We ran PBEsol+U on yttrium iron garnet (Y3Fe5O12) (remark: on the crystal relaxed again in that, with a U of 3.5 eV on Fe) and found that its ε_inf is 5.88. Measurements on Y3Fe5O12 (Ia-3d) find an electronic permittivity of 5 (garnet, approximate value).
We ran hybrid DFT (HSE06) on orthorhombic TmFeO3 (on the r2SCAN+rVV10 structure) (remark: on the structure from r²SCAN+rVV10) and found that its ε_inf is 4.94.
When zinc-blende GaAs (F-43m) (on the r2SCAN structure) is calculated with r2SCAN with independent particles and G0W0's gap, the ε_inf is 10.4. Measurements on it find an electronic permittivity of 10.6 (linear fit below 600 K, extrapolated to 0 K).
We ran r2SCAN0 on GaN (gallium nitride) and found that its ε_inf is 4.87. In experiments on it, the electronic permittivity is 5.35 (wurtzite, high-frequency).
When Li2GeO3 (Cmc2_1, No. 36) is calculated with DFT (LDA), the ε_inf is 3.08.
When γ-CuI (F-43m) (on the r2SCAN+rVV10 structure) is calculated with r2SCAN+rVV10 with independent particles and r2SCAN+rVV10's gap, the ε_inf is 6.10. Measurements on CuI (F-43m) find an electronic permittivity of 5.5 (optical dielectric constant).
We ran B3LYP on Ni3(BO3)2 kotoite and found that its ε_inf is 3.72.
When holmium orthoferrite (HoFeO3) is calculated with PBE+U, the ε_inf is 6.26.
We ran PBEsol+U on spinel CoCr2O4 (remark: on the crystal relaxed again in that, with a U of 3.32 eV on Co and 2.8 eV on Cr) and found that its ε_inf is 6.08.
When BaTi5O11 (barium titanium oxide) (P2_1/c, No. 14) is calculated with RPBE, the ε_inf is 5.66.
When cubic perovskite SrGeO3 is calculated with B3LYP, the ε_inf is 4.16.
We ran r2SCAN+U with independent particles and HSE06's gap on T′-Nd2CuO4 (I4/mmm, No. 139) (on the r2SCAN+U structure) and found that its ε_inf is 4.66.